{"formula": "InGa3As3Sb", "sg": "Cm", "xc": "PET-OMAD-S (machine-learned potential)", "minimum optical phonon frequency ω_min at the Γ point (imaginary modes negative) [cm^-1]": 44.00}
{"formula": "Rb2CaCdCl6", "sg": "P4/mmm", "xc": "RPBE", "electron band mass [m_e]": 0.45}
{"formula": "MgCd2HgSe4", "sg": "Cm", "case": "(010) face, d_slab = 8.6 Å", "xc": "PET-MAD-S 1.6 (machine-learned potential)", "surface energy σ [J m-2]": 0.4}
{"formula": "fcc Cu", "case": "neutral copper vacancy, 27-atom simulation cell, with respect to the elemental phases", "observed": "Cu (fcc, Fm-3m): vacancy formation energy = 1.27 eV (monovacancy, quenching)", "xc": "DFT-PBEsol", "E_form [eV]": 1.2}
{"formula": "Co2NiSi6", "sg": "P-3m1", "case": "neutral nickel on the silicon site (next to 1 Co and 3 Ni), 36-atom supercell", "xc": "DFT-PBEsol", "average nearest-neighbor outward relaxation at the defect site [angstrom]": 0.071, "maximum displacement of a host atom from its unrelaxed position [angstrom]": 0.074}
{"formula": "Pb2SeTe", "sg": "R-3m", "case": "(11-20) face, d_slab = 6.7 Å", "xc": "DFT-PBEsol", "surface energy σ [J m-2]": 0.5}
{"formula": "PdTeSe", "sg": "P21/c", "xc": "DFT-PBE", "density of states within about 0.4 eV of the Fermi energy [states/eV per atom]": 0.565}
{"formula": "CoPt2Al2", "sg": "Imm2", "case": "(010) face, d_slab = 5.6 Å", "xc": "PET-OMat-S (machine-learned potential)", "surface energy σ [J m-2]": 1.7}